- gaseous B(SiMe3)Cl, name: chloro(trimethylsilyl)boron: ωB97M-V//ωB97X-D3(BJ) (remark: not checked against measurements; a ground state's spin is unsure) EA (adiabatic) 0.64 eV